Simulation summary

Compound & Space group & Case & Functional & Remark & Result \\
\hline
lead titanium niobium oxide (Pb₂TiNbO₆) & P4/mmm & Bi_Pb, site fraction 1/8 & HSE06 & doubtful: it includes the strain energy of another functional's geometry & substitution energy 2.1 eV \\
Re-Al compound ReAl₁₂ & Im3̄ & (001) facet, film thickness 7.5 Å & LDA & doubtful: it includes the strain energy of another functional's geometry & E_surf 1.4 J/m2 \\
Mg-Ga-Al compound Mg₂GaAl₂ & P2/m & (001) facet, film thickness 13.8 Å & HSE06 & doubtful: it includes the strain energy of another functional's geometry & E_surf 0.9 J/m2 \\
TiMo₃S₂Se₆ & P3m1 & Bi_Mo (site 2 of 3), site fraction 1/12 & r2SCAN & - & electronic DOS in a window of about ±0.4 eV centered on the Fermi energy 0.264 states/eV per atom \\
Sr-Ag-Al compound SrAg₂Al₂ & Cmme & Ge_Al (4-fold site), site fraction 1/12 & HSE06 & - & electronic DOS in a window of about ±0.4 eV centered on the Fermi energy 0.398 states/eV per atom \\
LiInS₂ (lithium indium disulfide) & Pna2₁ & (100) facet, film thickness 6.9 Å & MVS & - & CBM depth below vacuum 3.6 eV \\
Ru-Co-Al compound Ru₂CoAl₂ & I4/mmm & (001) facet, film thickness 14.0 Å & PBEsol & doubtful & magnetocrystalline anisotropy energy per unit film area (positive for an easy axis) 0.962 mJ/m² \\
Pd-Au-In compound PdAu₂In & I4̄m2 & - & r2SCAN & - & lattice parameter along the a axis 4.142 Å; unit-cell parameter c 8.145 Å \\
W-Ni compound WNi₂ & P6/mmm & - & BEEF-vdW & without LO-TO splitting & highest Γ-point phonon frequency 311 1/cm \\
Ti₂Mo₈Ge₃Si₃ & P1 & Ti_Ge× (next to 2 Ge and 8 Mo), 32-atom supercell, elemental reference states & r2SCAN+SOC & doubtful: it includes the strain energy of another functional's geometry & E_f 0.7 eV \\
indium gallium aluminum phosphide (In₄Ga₂AlP₇) & Cm & Inᵢ×, 42-atom supercell, elemental reference states & r2SCAN & doubtful & E_f 4.4 eV \\
gallium aluminum phosphide (Ga₄Al₃P₇) & I4̄m2 & O_P (site 3 of 4), 7.14% O-doped & HSE06 & doubtful: the cells may differ in a second way, such as a distortion that only some of them made, so their differences needn't come from the stated change & calculated largest energy gap near the Fermi level 1.124 eV \\